DFT results

Within RPA@r²SCAN, Heusler MgNi2In is found to have an enthalpy of formation of -0.2 eV/atom. Within DFT (LDA), Ca2AgCuP2 (P-6m2) (remark: without LO-TO splitting) is found to have an ω_max(Γ) of 347 1/cm. KNbO3 (Amm2) (+3.38% shear strain between [001] and [100]) was studied in evGW0@r²SCAN, where its theoretical minimum direct band gap equals 4.795 eV. Within hybrid DFT (HSE06), alpha-GeSe (Pnma) (+1% uniaxial strain along [010]) is found to have a theoretical bandgap energy of 1.5 eV. When unstrained GeSe (Pnma) is measured, the band gap is 1.08 eV (indirect). Within r²SCAN+rVV10, Co3IrGeSi3 (R3) is found to have an enthalpy of formation of -0.4 eV/atom. AuZn5 (P-62m) ((0001) biaxial strain, ε = -1%) was studied in DFT (LDA), where its density of states within about 0.2 eV of the Fermi energy equals 0.197 states/eV per atom. Within DFT (PBEsol), Ni3GaSi2 (P6/mmm) is found to have a bulk modulus of 175 GPa. Within PET-OMat-S (machine-learned potential), Ca4N2ClI (P-6m2) (-3% uniaxial strain parallel to [11-20]) is found to have an E(ε) − E(0) of 6.763 meV per atom and an axial stress under uniaxial loading (tensile positive) of -3.457 GPa. Within PBEsol+DMFT, Ti2Pt2InBi (I-42d) is found to have a largest local d moment surviving at long times in the paramagnet of 0.039 μ_B and a max. d-shell μ_inst of 1.607 μ_B. KRhF6 (R-3) (at 10 GPa) was studied in hybrid DFT (HSE06), where its max. atomic spin moment ms equals 1.171 μ_B. Within PET-OMat-S (machine-learned potential), WCoAl5 (P4/mmm) (remark: without LO-TO splitting) is found to have an ω_max(Γ) of 378 1/cm. MgScWO4 (Imma) was studied in r²SCAN+D3(BJ), where its volume equals 11 Å³ per atom. Within PBEsol+DMFT, ZrTiVS6 (Cm) (at the lattice parameters of ZrTiSnS6) is found to have a largest local d moment surviving at long times in the paramagnet of 1.090 μ_B, a max. d-shell μ_inst of 1.898 μ_B and a mass enhancement m*/m of 2.582. Cu2RhAl3 (Cmmm) was studied in PET-OMat-S (machine-learned potential), where its bulk modulus equals 138 GPa. Within DD-r²SCANH, B3 beryllium sulphide ((111) biaxial strain, ε = -2%) is found to have a theoretical minimum direct band gap of 7.042 eV. ZnRuAs (P4/nmm) was studied in hybrid DFT (HSE06), where its theoretical bandgap energy equals 0.0 eV.